Calculated properties

W2MoTaN4 (P3m1) (-2.4% uniaxial strain along [1-100]) was studied in DFT-PBE, where its V/N equals 10.2 Å^3/atom.
Within DFT (LDA), Cd5Hg3Te8 (Pm) (-1.5% (010) biaxial strain) is found to have a V/N of 32.9 Å^3/atom.
Within EAM (force field), TiW (Pm-3m) (+1.2% [111] uniaxial strain) is found to have a V/N of 16.7 Å^3/atom.
ZrTiO4 (Pmn21) (+1% biaxial strain in the (001) plane) was studied in DFT-PBEsol, where its V/N equals 18.8 Å^3/atom.
AuCuPdSn (P3m1) was studied in DFT-PBEsol, where its V/N equals 18.2 Å^3/atom.
TiLi (P4/nmm) was studied in DFT-r2SCAN, where its V/N equals 18.6 Å^3/atom.
Pb2SnTiO6 (R3m) (-1.6% [0001] uniaxial strain) was studied in DFT-PBE, where its V/N equals 13.3 Å^3/atom.
CoAg2Cu (Pmm2) (under 3 GPa pressure) was studied in DFT (LDA), where its V/N equals 13.4 Å^3/atom.
Within DFT (LDA), Ti4ZnSnN2 (P-6m2) (-1% (0001) biaxial strain) is found to have a V/N of 12.9 Å^3/atom.
Ti2CN (P4/mmm) (+2% [100] uniaxial strain) was studied in DFT-r2SCAN, where its V/N equals 9.9 Å^3/atom.
Sc3InN4 (C2/m) (+0.75% (001) biaxial strain) was studied in PET-OMat-S (machine-learned potential), where its V/N equals 12.0 Å^3/atom.
SnGeSi6 (P-42m) (at 1.5 GPa) was studied in SevenNet-0 (machine-learned potential), where its V/N equals 21.7 Å^3/atom.